Simulation summary

LaAuGa5 [P4/mmm] was studied in DFT (r2SCAN), where its C_abs/V of a small sphere in water (400–700 nm) equals 13 μm²/μm³ and its C_abs/V of a small sphere in water (700–1350 nm) equals 3.7 μm²/μm³.

Ca2Co12P7 [P-6] was studied in DFT (r2SCAN), where its C_abs/V of a small sphere in water (400–700 nm) equals 15 μm²/μm³ and its C_abs/V of a small sphere in water (700–1350 nm) equals 4.3 μm²/μm³.

Within DFT (r2SCAN), HfPt9Ga2 [P4/mmm] is found to have a C_abs/V of a small sphere in water (400–700 nm) of 8.3 μm²/μm³ and a C_abs/V of a small sphere in water (700–1350 nm) of 3.3 μm²/μm³.

Fe3Pd4Cu [P4/mmm] was studied in DFT (r2SCAN), where its C_abs/V of a small sphere in water (400–700 nm) equals 15 μm²/μm³ and its C_abs/V of a small sphere in water (700–1350 nm) equals 4.9 μm²/μm³.

Within DFT (r2SCAN), Ru2Ir [C2/m] is found to have a C_abs/V of a small sphere in water (400–700 nm) of 5.7 μm²/μm³ and a C_abs/V of a small sphere in water (700–1350 nm) of 3.1 μm²/μm³.

Within DFT (r2SCAN), LaCu3Al5 [Cmcm] is found to have a C_abs/V of a small sphere in water (400–700 nm) of 12 μm²/μm³ and a C_abs/V of a small sphere in water (700–1350 nm) of 3.7 μm²/μm³.

Within DFT (r2SCAN), NbV2Mo2 [R-3m] is found to have a C_abs/V of a small sphere in water (400–700 nm) of 11 μm²/μm³ and a C_abs/V of a small sphere in water (700–1350 nm) of 3.4 μm²/μm³.

Within DFT (r2SCAN), Y2RhIrB2N2 [P-4m2] is found to have a C_abs/V of a small sphere in water (400–700 nm) of 17 μm²/μm³ and a C_abs/V of a small sphere in water (700–1350 nm) of 7.9 μm²/μm³.

Within DFT (r2SCAN), Ba2SrYO4 [P2/m] is found to have a C_abs/V of a small sphere in water (400–700 nm) of 7.5 μm²/μm³ and a C_abs/V of a small sphere in water (700–1350 nm) of 37 μm²/μm³.

Ta2Rh5Ga [Pbam] was studied in DFT (r2SCAN), where its C_abs/V of a small sphere in water (400–700 nm) equals 6.4 μm²/μm³ and its C_abs/V of a small sphere in water (700–1350 nm) equals 2.9 μm²/μm³.

Within DFT (r2SCAN), Ta2Ru3In [P4/mmm] is found to have a C_abs/V of a small sphere in water (400–700 nm) of 7.5 μm²/μm³ and a C_abs/V of a small sphere in water (700–1350 nm) of 3.9 μm²/μm³.

Within DFT (r2SCAN), L21 Ni2CuSb is found to have a C_abs/V of a small sphere in water (400–700 nm) of 17 μm²/μm³ and a C_abs/V of a small sphere in water (700–1350 nm) of 12 μm²/μm³.